Simulation summary

r²SCAN+U run on NiHf2O5 (Cmcm) finished: cell volume per atom = 11.4 Å³/atom
r²SCAN+rVV10 run on wurtzite-derived BeCN2 finished: cell volume per atom = 6.1 Å³/atom
r2SCAN run on Sr3Mo2Al3 (Cmcm) finished: cell volume per atom = 27.0 Å³/atom
r2SCAN run on InWO (P-1) finished: cell volume per atom = 18.0 Å³/atom
r2SCAN run on Mn2PtAl (Cmcm) finished: cell volume per atom = 14.4 Å³/atom
r²SCAN+rVV10 run on Na3Cd4SbS8 (P-43m) finished: cell volume per atom = 28.6 Å³/atom
r2SCAN run on FeAuSi2 (P21) finished: cell volume per atom = 13.9 Å³/atom
r2SCAN run on MgNb2Si (C2/m) finished: cell volume per atom = 17.9 Å³/atom
r²SCAN+rVV10 run on ordered RhAs0.8P0.2 (Pnma) finished: cell volume per atom = 15.1 Å³/atom
r²SCAN+rVV10 run on TiSeF8 (P-1) finished: cell volume per atom = 16.0 Å³/atom
r2SCAN run on MoO (molybdenum(II) oxide) (I4132) finished: cell volume per atom = 11.6 Å³/atom
HSE06+D3 run on Ag2RhSiSe5 (P-1) finished: cell volume per atom = 21.1 Å³/atom